Computed values

With DFT-PBEsol, we obtain for monoclinic InGaAl₂P₃As (Cm) a minimum optical phonon frequency ω_min at the Γ point (imaginary modes negative) of 88.87 cm⁻¹, a relative permittivity εr (electronic contribution, averaged over directions) of 9.985 and a polarization-averaged long-wavelength refractive index of 3.160.